Computed values

At the mBEEF level, the (110) Zn$_2$PAt surface (I-42d, tetragonal) (film thickness 4.2 Å) shows an ionization potential (IP) of 6.08 eV.
According to BLYP, the (010) surface of MgCdTe2 (Cm) (11.4 Å film) has an ionization potential (IP) of 5.13 eV.
At the PBEsol level, the (001) Rb$_2$CdF$_4$ surface (I4/mmm, tetragonal) (film thickness 6.9 Å) shows an ionization potential (IP) of 5.61 eV.
At the HSE06 level, the (100) Ca$_2$Zr$_3$O$_8$ surface (C2/m, monoclinic) (film thickness 15.7 Å) shows an ionization potential (IP) of 5.27 eV.
At the r2SCAN+rVV10 level, a two-dimensional structure of PbCdI₄ (#12) (thickness of 2 layers) shows an ionization potential (IP) of 6.39 eV.
According to LDA, the (11-20) HgAsP surface (R3m, rhombohedral) (film thickness 10.2 Å) has an ionization potential (IP) of 4.79 eV.
According to PBEsol, the (110) surface of Cs2HfCl4Br2 (C2/m) (12.7 Å film) has an ionization potential (IP) of 5.99 eV.
At the HSE06+D3 level, an atomically thin sheet of Ga$_8$Te$_3$Se$_5$ (Cm, monoclinic) (2 ML) (remark: doubtful) shows an ionization potential (IP) of 5.99 eV.
At the PBEsol level, the (11-20) CuHfNS surface (R-3m, rhombohedral) (film thickness 9.0 Å) shows an ionization potential (IP) of 5.01 eV.
According to AM05, a sheet of Sn4TeS7 (remark: doubtful) has an ionization potential (IP) of 6.29 eV.
At the HSE06 level, the (110) NaAlSe$_2$ surface (I-42d, tetragonal) (film thickness 7.0 Å) shows an ionization potential (IP) of 6.01 eV.
According to r²SCAN, the (001) K$_5$HBr$_4$ surface (I4/mmm, tetragonal) (film thickness 16.0 Å) has an ionization potential (IP) of 4.58 eV.
According to HISS+SOC, the (010) BaPbHgO$_2$Br$_2$ surface (Cm, monoclinic) (film thickness 6.2 Å) has an ionization potential (IP) of 6.43 eV.
At the r2SCAN+D3(BJ) level, a sheet of C2N2H5Cl (Cmc21) (1 layer) (remark: doubtful) shows an ionization potential (IP) of 7.52 eV.
According to r2SCAN+D3(BJ), the (110) Li$_2$CaBr$_4$ surface (C2/m, monoclinic) (film thickness 16.2 Å) has an ionization potential (IP) of 7.31 eV.
At the LDA level, the (010) surface of PbSnSTe (Cm) (4.3 Å film) shows an ionization potential (IP) of 4.79 eV.
According to HISS, a sheet of LaPtI has an ionization potential (IP) of 5.35 eV.
According to WC, the (010) MgZnSe$_2$ surface (Pmc2$_1$, orthorhombic) (film thickness 7.1 Å) has an ionization potential (IP) of 6.00 eV.
At the HSE06 level, the (010) Pb$_4$SnS$_4$Se surface (Cm, monoclinic) (film thickness 8.4 Å) shows an ionization potential (IP) of 4.86 eV.
According to optPBE-vdW, the (100) surface of RbLi2F3 (I4/mmm) (7.7 Å film) has an ionization potential (IP) of 7.02 eV.
According to HISS, a (110) surface slab of PbSbO$_2$I (thickness ≈ 11 Å, indices referred to the ordered cell, Br substituted for the outermost I) has an ionization potential (IP) of 6.73 eV.
According to PBEsol, the (10-10) AlTiSiN surface (P6$_3$mc, hexagonal) (film thickness 4.9 Å) (remark: doubtful: a label or description may not fit the structure that was computed) has an ionization potential (IP) of 3.89 eV.
According to r2SCAN+D3(BJ), the (001) face of indium(III) phosphide (InP) (P4$_2$/mnm, tetragonal) (film thickness 6.2 Å) has an ionization potential (IP) of 5.26 eV. In the lab, InP (F-43m) shows an ionisation energy of 5.7 eV (sum of gap and electron affinity).
At the r²SCAN level, the (010) Ag$_4$SiSe$_4$ surface (Cm, monoclinic) (film thickness 17.6 Å) shows an ionization potential (IP) of 5.61 eV.